Calculated properties

Fe3Co4Ga in P4/mmm, (100) surface | r2SCAN | surface energy per unit area 2.50 J/m²
Cu$_2$MgS$_3$SiTe(010) surface in Cm | r2SCAN | surface energy per unit area 0.58 J/m²
GeHf$_2$O$_8$Zr(001) surface in I$\bar{4}$2m | r2SCAN | surface energy per unit area 1.36 J/m²
BeHgSb$_4$Si$_2$(101) surface in I$\bar{4}$ | r2SCAN (remark: may be polar) | surface energy per unit area 0.63 J/m²